{"formula": "alpha-cristobalite SiO2 (101) surface carrying 4.9 × 10¹⁴ single silanols/cm²", "case": "band of the O-H stretch of weakly hydrogen-bonded OH bonded to Si (3 modes per cell) at the reacting site after the step O-SiMe3* + SiCl4 → O-SiCl3* + SiMe3Cl (earlier: SiMe3(NMe2) binds at O-H and loses NMe2 as HNMe2), 1.6 nm² per periodic cell", "xc": "PBEsol", "remark": "not checked against measurements; the product may have lower forms; rough, from few k-points", "integrated IR absorption intensity per cell, summed over both in-plane polarisations [km/mol]": 1500}
{"formula": "Si(100)-(2×1) with the dangling bond of each dimer atom saturated by H", "case": "band of the rock of CH3 bonded to C (mixed with the N-C stretch of CH3 bonded to N; the higher in wavenumber of 2 such; one mode per cell) at the reacting site after the step Si-H* + Hf(NEtMe)4 → Si-Hf(NEtMe)3* + HNEtMe, 1.2 nm² per periodic cell", "xc": "rev-vdW-DF2", "remark": "not checked against measurements; the product may have lower forms", "surface-normal component of the infrared intensity per cell [km/mol]": 1.8}
{"formula": "Ru(0001)-(2×2)-O (hcp hollow, 1/4 ML)", "case": "band of the C-H stretch of CH2 bonded to C and Ru (the lower in wavenumber of 2 such; one mode per cell) at the reacting site after the step Pt(MeCp)Me3 → C9H15Pt* + H* (Pt(MeCp)Me3 dissociates at a C-H bond of the ring's methyl), 1.0 nm² per periodic cell", "xc": "r2SCAN+rVV10", "remark": "not checked against measurements; the product may have lower forms", "surface-normal component of the infrared intensity per cell [km/mol]": 0.4}
{"formula": "amorphous InGaZnO4 with 6.9 OH/nm²", "case": "band of the Ga-O stretch of O bonded to Ga and Si (the higher in wavenumber of 2 such; one mode per cell) at the reacting site after the step O-H* + O-Si(SiCl3)Cl2* → (O)2Si(SiCl3)Cl* + HCl (earlier: Si2Cl6 binds at O-H and loses Cl as HCl; SiCl3 = trichlorosilyl), 1.2 nm² per periodic cell", "xc": "PBEsol", "remark": "not checked against measurements; one small patch, and a learned potential made the glass; another conformer than in r2SCAN+rVV10; a dipole slope is far from the other methods'; the product may have lower forms", "surface-normal component of the infrared intensity per cell [km/mol]": 0.1}
{"formula": "(-111) facet of monoclinic HfO2 hydroxylated to 2.3 terminal and 2.3 bridging OH sites per nm²", "case": "band of the O-Si stretch of SiH bonded to Hf and two O (one mode per cell) at the reacting site after the step O-H* + SiH3(NSi2H6) → O-SiH3* + disilazane, 1.3 nm² per periodic cell", "xc": "rev-vdW-DF2", "remark": "not checked against measurements; the product may have lower forms", "surface-normal component of the infrared intensity per cell [km/mol]": 40}
{"formula": "(0001)-oriented α-Al2O3 with a hydroxylated surface (15.3 bridging OH sites/nm²)", "case": "band of the Hf-O stretch of O bonded to two Al and Hf (mixed with the Al-O stretch of O bonded to two Al and Hf; one mode per cell) at the reacting site after the step O-H* + HfCl4 → O-HfCl3* + HCl, 1.4 nm² per periodic cell", "xc": "r2SCAN+rVV10", "remark": "not checked against measurements; the product may have lower forms", "surface-normal component of the infrared intensity per cell [km/mol]": 120}
{"formula": "β-Si3N4(0001) with NH2 and NH coverages of 6.0 and 6.0 nm⁻²", "case": "band of the rock of NH2 bonded to Si (the 2nd highest in wavenumber of 3 such; one mode per cell) at the reacting site after the step N-HfCl(NH2)2* + NH3 → N-Hf(NH2)3* + HCl (earlier: HfCl4 binds at N-H and loses Cl as HCl, then NH3 replaces the grafted group's Cl with NH2, releasing HCl (twice)), 1.5 nm² per periodic cell", "xc": "PBEsol", "remark": "not checked against measurements; the product may have lower forms; rough, from few k-points", "integrated IR absorption intensity per cell, summed over both in-plane polarisations [km/mol]": 29}
{"formula": "Ir(111), with a quarter layer of O in fcc hollows (2×2)", "case": "band of the bend of CH bonded to two C, Ir and Pt (mixed with the rock of CH2 bonded to C and Ir; the 4th highest in wavenumber of 4 such; 2 modes per cell) at the reacting site after the step Pt(MeCp)Me3 → C9H15Pt* + H* (Pt(MeCp)Me3 dissociates at a C-H bond of the ring's methyl), 1.0 nm² cell", "xc": "PBEsol", "remark": "not checked against measurements; the product may have lower forms", "surface-normal component of the infrared intensity per cell [km/mol]": 83}
{"formula": "(110) face of zinc-blende ZnS covered with one H2S per outermost zinc atom, with one in three molecules dissociated into SH and H", "case": "band of the Hf-Cl stretch of Cl bonded to Hf (mixed with the Zn-S stretch of SH bonded to Hf and Zn; one mode per cell) at the reacting site after the step S-H* + HfCl4 → S-HfCl3* + HCl, 1.2 nm² per periodic cell", "xc": "PBEsol", "remark": "not checked against measurements; the product may have lower forms", "surface-normal component of the infrared intensity per cell [km/mol]": 3.5}